Pt3Sn2SeS9 (Cm), freestanding sheet, 1 layer
functional: rev-vdW-DF2
remark: doubtful
E_vac − E_VBM: 5.96 eV

UV2O6 (P-31m), (11-20) facet, 9.9 Å film
functional: r²SCAN
E_vac − E_VBM: 4.84 eV